[r2SCAN ΔSCF] monoclinic HfO2(010) between TiN(001) electrodes with 3.7 more O per nm², Hf atom (bonded to 8 O at 2.14 to 2.28 Å; 3.1 Å into the monoclinic HfO2(010) from the electrode's outer plane) in a stack (remark: atoms' shifts narrowly missed their lab check; one small model of the interface; a final state screened by an electron from the metal, up to 1 eV under the poorly screened one; the shift's zero is unsure by a few tenths of an eV; the frozen core made Hf's shifts 21% too large in test molecules): Hf 4f binding energy shift relative to the average in monoclinic HfO2(010) at 3 to 5.5 Å from the metal = 0.26 eV